## MgLaGa (P-62m), in the unit cell of MgGdGa
PBEsol+U results
remark: doubtful
density of states within about 0.2 eV of the Fermi energy: 0.388 states/eV per atom

## NbTi3Si2Ge2 (Pmmm)
PW91 results
density of states within about 0.2 eV of the Fermi energy: 0.604 states/eV per atom

## CuCdS2 (P-4m2), in the unit cell of CuZnS2
LDA results
density of states within about 0.2 eV of the Fermi energy: 0.562 states/eV per atom
Fermi-surface average of v_F: 4.099 10⁵ m/s

## Sn2CGe (P63mc)
LAK results
density of states within about 0.2 eV of the Fermi energy: 0.148 states/eV per atom